When Ca:HfO$_{2}$ in the antipolar Pbca phase, 6.25 cation% Ca, with compensating V_O on 3.12% of O sites (clamped to the polar phase's (111) plane at +2% biaxial strain, in its own lowest orientation, one quasi-random Hf30Ca2O62 cell) is calculated with r2SCAN+rVV10, the effective coordination number of Ca is 5.9, the mean bond length of Ca is 2.337 Å, the effective coordination number of Hf is 6.6, the mean bond length of Hf is 2.139 Å, the effective coordination number of O is 3.4 and the mean bond length of O is 2.143 Å.